Simulation summary

β-trisilicon tetranitride, As at the N position, on the N site with 3 Si neighbours at a mean 1.73 Å, net spin 1 μB at charge +1 and 0 μB at charge 0, in a metastable form at charge 0 by HSE06 (remark: one charge is never the lowest (negative U)) => (+/0) level relative to the valence band maximum 2.34 eV, (+/0) level's depth below the conduction band minimum 3.43 eV
molybdenite (moly disulfide) [P63/mmc, hexagonal], Ti at the Mo position by G₀W₀@r2SCAN + r2SCAN+rVV10 relaxation energies (remark: not converged with the cell's size; less sure for a partly filled d or f shell; not checked against measurements) => (0/-) level relative to the valence band maximum 0.33 eV
4H-carborundum, Cu at the Si position, in its lowest form at each charge by DD-r2SCAN (remark: not checked against measurements) => (0/-) level relative to the valence band maximum 1.41 eV, d(E_T − E_V)/dp, 0/-1 level 3 meV/GPa, pressure derivative of the (0/-1) level depth below the conduction-band minimum 0 meV/GPa
Aurivillius-phase strontium bismuth tantalum oxide [Cmc21, orthorhombic], K at the Bi position by HSE06 (remark: a charge may not be stable; the carriers may be the host's own; the host's gap is unsure) => (4+/3+) level relative to the valence band maximum 0.09 eV, (4+/3+) level's depth below the conduction band minimum 3.69 eV
wurtzite aluminium nitride, Ni at the Al position by r2SCAN with HSE06 band edges (remark: less sure for a partly filled d or f shell; the host's gap may be too narrow; this method missed its lab check) => (+/0) level relative to the valence band maximum 0.76 eV, (+/0) level's depth below the conduction band minimum 4.84 eV, (0/-) level relative to the valence band maximum 2.65 eV, (0/-) level's depth below the conduction band minimum 2.94 eV, (-/2-) level relative to the valence band maximum 4.78 eV, (-/2-) level's depth below the conduction band minimum 0.82 eV
C adsorbed on free-standing single-layer h-BN by HSE06 (remark: a charge is only barely stable; such values missed their lab check) => (-/2-) level relative to the valence band maximum 5.63 eV, (-1/-2) charge transition level relative to the vacuum level -0.94 eV
monoclinic zirconium(IV) oxide [P21/c, monoclinic], Te at the O position, on the O site with 4 Zr neighbours at a mean 2.21 Å, net spin 1 μB at charge +3 and 0 μB at charge +2, in a metastable form at charge +2 by DD-r2SCAN (remark: it has rearranged away from the named sites; one charge is never the lowest (negative U)) => (3+/2+) level relative to the valence band maximum 2.81 eV, (3+/2+) level's depth below the conduction band minimum 3.20 eV
bromellite (beryllium monoxide), interstitial B by G₀W₀@r2SCAN + r2SCAN relaxation energies (remark: a lower state may be missing; the host's gap may be too narrow; not converged with the cell's size; not checked against measurements) => (+/0) level relative to the valence band maximum 6.38 eV, (0/-) level relative to the valence band maximum 7.69 eV
MgO [Fm-3m], interstitial Ni by DD-RSH-CAM (remark: a lower state may be missing; less sure for a partly filled d or f shell; the carriers may be the host's own; a charge may not be stable; the host's gap may be too wide; this method missed its lab check) => (4+/3+) level relative to the valence band maximum 0.76 eV, (4+/3+) level's depth below the conduction band minimum 7.76 eV, (3+/2+) level relative to the valence band maximum 1.06 eV, (3+/2+) level's depth below the conduction band minimum 7.47 eV
free-standing 2H-WSe2 monolayer with Cu at the Se site by rev-vdW-DF2 (remark: such values missed their lab check) => (+/0) level relative to the valence band maximum 0.39 eV, (+/0) level's depth below the conduction band minimum 1.21 eV, (+1/0) charge transition level relative to the vacuum level -4.92 eV, (0/-) level relative to the valence band maximum 1.38 eV, (0/-) level's depth below the conduction band minimum 0.22 eV, (0/-1) charge transition level relative to the vacuum level -3.93 eV
hafnium(IV) oxide [Pca21, orthorhombic], interstitial K by HSE06 (remark: the carriers may be the host's own; a lower state may be missing; the host's gap may be too narrow; this method missed its lab check) => (+/0) level relative to the valence band maximum 4.80 eV, (+/0) level's depth below the conduction band minimum 1.27 eV
zinc-blende gallium monophosphide, interstitial Co by G₀W₀@r2SCAN + r2SCAN relaxation energies (remark: a lower state may be missing; less sure for a partly filled d or f shell; not converged with the cell's size; not checked against measurements) => (0/-) level relative to the valence band maximum 1.83 eV
C-type scandium sesquioxide, Al at the Sc position, on the 8a site with 6 O neighbours at a mean 2.12 Å by HSE06 (remark: the carriers may be the host's own; a charge may not be stable; the host's gap may be too narrow) => (2+/0) level relative to the valence band maximum 0.52 eV, (2+/0) level's depth below the conduction band minimum 5.20 eV
In_Ge in free-standing puckered monolayer GeSe by HSE06 (remark: such values missed their lab check) => (+/0) level relative to the valence band maximum 0.46 eV, (+/0) level's depth below the conduction band minimum 1.45 eV, (+1/0) charge transition level relative to the vacuum level -4.65 eV, (0/-) level relative to the valence band maximum 0.84 eV, (0/-) level's depth below the conduction band minimum 1.06 eV, (0/-1) charge transition level relative to the vacuum level -4.27 eV
In4AsP3 [P-43m], O on P's site, an ordered alloy by HSE06 (remark: a charge may not be stable; this method missed its lab check) => (+/0) level relative to the valence band maximum 1.01 eV, (+/0) level's depth below the conduction band minimum 0.14 eV, (0/-) level relative to the valence band maximum 1.05 eV, (0/-) level's depth below the conduction band minimum 0.09 eV
diamond cubic Si [Fd-3m], interstitial C next to interstitial H, net spin 1 μB at charge 0 and 0 μB at charge -1 by DD-r2SCAN => (0/-) level relative to the valence band maximum 1.08 eV, (0/-) level's depth below the conduction band minimum 0.07 eV